Simulation summary

formula & symmetry & case & theory & remark & result \\
\hline
amorphous In-Ga-Zn oxide (In:Ga:Zn = 4:1:1) & - & O atom (bonded to 1 In and 2 Ga; 3.75 Å from the defect) at interstitial H (charge -1; as H on metal; nearest metals Ga at 1.6 Å, Zn at 1.8 Å, In at 2.5 Å, Zn at 2.7 Å and Ga at 3.1 Å) & r2SCAN & such values missed their lab check; a learned potential made the glass; usually not the lowest form at this charge; includes a lasting rearrangement of the glass & ¹⁷O NMR quadrupolar coupling parameter C_Q 5.86 MHz; quadrupolar asymmetry parameter η$_{Q}$ 0.61 \\
bare NiSi(010), in the setting Pnma, whose b is the shortest axis & - & N atom (in C6H18N3Si; bonded to 2 C and Si; N-C 1.45 Å, N-Si 1.72 Å) of reacted SiH(NMe2)3 (split into C6H18N3Si (on Si) and H (on Ni)), coverage 0.89 per nm² & PBEsol ΔSCF on r²SCAN+rVV10 geometries & not checked against measurements; the thin slab distorts; the surface is metastable, as it has a lower form; other products may be lower; the hole is probably overscreened in this small cell & E$_{B}$(N 1s) + Φ(adsorbate-free surface) − E$_{B}$(N 1s, N bonded to 2 C and Si in gas-phase SiH(NMe2)3) 0.12 eV \\
amorphous GaZnO_x (Ga/Zn = 2/1) & - & O atom (bonded to 2 Ga and 1 Zn; 2.81 Å from the defect) at an O vacancy (charge +2; the missing O was bonded to 3 Ga and 1 Zn; nearest metals Ga at 2.4 Å, Ga at 2.4 Å, Ga at 2.5 Å, Zn at 2.7 Å and Zn at 3.0 Å) & LAK on r²SCAN geometries & such values missed their lab check; a learned potential made the glass; includes a lasting rearrangement of the glass & ¹⁷O NMR quadrupolar coupling parameter C_Q -5.22 MHz \\
diamond cubic Si & Fd-3m & Zn on Si's site next to interstitial Cr, charge -1, spin 5/2, about C3v symmetry, nucleus: Zn with 4 Si at 2.28 to 2.45 Å and 1 Cr at 2.48 Å, part of the defect, 2.48 Å from the atom with the most spin & HSE06 & the isotropic part lacks core polarization & zinc-67 hyperfine interaction along the principal axis of weakest coupling -2.28 MHz; intermediate-magnitude principal value of the ⁶⁷Zn hyperfine tensor -2.36 MHz; ⁶⁷Zn A-tensor principal value (largest by magnitude) -2.36 MHz \\